First-principles data

Compound & Space group & System & Functional & Remark & Result \\
\hline
Ag$_2$BiGaTe$_4$ & I-4, no. 82 & - & EV93 & - & reciprocal of the direction-averaged inverse hole effective mass 0.544 m₀ \\
HfIn$_2$Pt$_2$ & C2/m, no. 12 & - & vdW-DF2 & doubtful: it includes the strain energy of another functional's geometry & formation energy referenced to the P-3m1 phases of Hf$_3$Pt$_2$ and In$_3$Pt$_2$ -63.97 meV per atom \\
TiTa2Nb3 & P4/mmm & +1.5% uniaxial strain along [110] & WC & - & computed band gap E$_g$ 0.00 eV \\
AsIrTe & P2$_1$3, no. 198 & - & TPSS & doubtful: it includes the strain energy of another functional's geometry & ΔE$_f$ -0.39 eV atom⁻¹ \\
PbSi$_3$ & P3m1, no. 156 & - & HSE12s & - & computed band gap E$_g$ 0.00 eV \\
HfTaAl4 & F-43m & - & MS-B86bl & - & N(E) within ~0.2 eV of E$_F$ 0.456 states/eV per atom \\
MoSe$_3$ (molybdenum triselenide) & P6$_3$22, no. 182 & - & MS0 & - & N(E) within ~0.2 eV of E$_F$ 0.657 states/eV per atom \\
BaCaCu$_4$Si$_4$ & Cmmm, no. 65 & on the lattice of BaCaAu4Si4 & r2SCAN & without LO-TO splitting & top zone-centre optical mode 283 cm⁻¹ \\